Computed values

Q: What does r²SCAN give for RbHg2InSe4 (space group I222)?
A: The cell volume per atom is 32.7 Å^3/atom.

Q: What does r2SCAN+D3(BJ) give for PtN2O2 (space group R-3m)?
A: The calculated lowest direct bandgap is 2.550 eV.